Simulation summary

r²SCAN+rVV10 gives a monoclinic SrBi2O4(100)/tetragonal BaHfN2(001) stack a separation work of 0.39 J m⁻², a shortest interatomic distance across the interface of 3.11 Å and an interface dipole potential of 0.02 eV.
r²SCAN+rVV10 gives a trigonal SnSe2(0001)/orthorhombic GeSe(100) stack a separation work of 0.32 J m⁻², a shortest interatomic distance across the interface of 3.29 Å and an interface dipole potential of 0.65 eV.
r²SCAN+rVV10 predicts that a cubic BP(111)B/hexagonal InN(11-20) stack has a separation work of 2.22 J m⁻², a shortest interatomic distance across the interface of 1.34 Å and an interface dipole potential of 0.26 eV.
r²SCAN+rVV10 predicts that a cubic SrTiO3(110)/cubic Y2O3(110) stack has a separation work of 1.32 J m⁻², a shortest interatomic distance across the interface of 2.18 Å and an interface dipole potential of 1.88 eV.
r²SCAN with HSE06 band edges predicts that VCoSi in contact with Si(111) (remark: this method failed its lab check) has an n-type SBH of 0.61 eV and a p-type SBH of 0.51 eV.
r²SCAN+rVV10 gives a tetragonal Ta2Ni(211)/rhombohedral KPrO2(10-14) stack (remark: this method failed a lab check: work of separation) a separation work of 1.58 J m⁻².
r²SCAN+rVV10 predicts that a monoclinic Ta2O5(100)/SiO2(101) (P4_12_12) stack has a shortest interatomic distance across the interface of 1.62 Å.
r²SCAN with HSE06 band edges gives YPd3 on InAlP2(001) (remark: this method failed its lab check) an n-type SBH of 1.14 eV and a p-type SBH of 1.09 eV.
DFT-r2SCAN gives crystalline Hf3VN4 on HfO2, interfacial oxygen 7 nm⁻² (remark: a learned potential made the glass) a work function of the metal surface exposed by separating the interface of 5.314 eV.
r²SCAN+rVV10 with HSE06 band edges gives hexagonal CdS(11-20) deposited on cubic BAs(110) a hole barrier from the film into the substrate of -1.58 eV and an electron barrier from the substrate into the film of -1.14 eV.
r²SCAN+rVV10 predicts that a tetragonal Mo3B2(110)/cubic Rb2S(110) stack has a shortest interatomic distance across the interface of 2.47 Å and an interface dipole potential of 3.49 eV.
r²SCAN+rVV10 gives the Ti-terminated Ti2AlN(0001) (211 MAX structure)/Pb(001) interface an ideal work of separation (W_sep) of 2.64 J m⁻², a work of adhesion Wad (at most 2γ_metal) of 0.93 J m⁻², a wetting angle of 0 degrees and an interfacial separation of 2.43 Å.